At the RPBE//r2SCAN+rVV10 level, the reaction H(surface) + 1/2 F2(g) → F(surface) + 1/2 H2(g) on Si(111), with one H on each top Si atom, after replacing 7.8 H per nm² by F (1.15 nm² cell) (remark: r2SCAN+rVV10 missed its lab check on metals) shows a mean reaction energy (from zero up to this coverage) of -3.49 eV.